First-principles data

| Compound | Space group | System | Theory | Result |
|---|---|---|---|---|
| chalcopyrite magnesium silicon nitride | - | - | GGA-PBEsol | E − E(Pna21) 28.56 meV/atom |
| bismuth chloride | - | 2D form | PET-MAD-S 1.6 (machine-learned potential) | min. optical phonon freq. at Γ (imag. as negative) 36.51 cm^-1 |
| monoclinic In3N6Sc2Y | C2/m | (010)-plane biaxial strain: +0.5% | GGA-PBEsol | maximum distance from Y to its first-shell neighbors 2.398 Å; lattice strain perpendicular to the (010) planes -0.271 % |
| orthorhombic Au2Cl3I3K2 | Fmm2 | - | GGA-PBE | electron effective mass m* 0.20 m0 |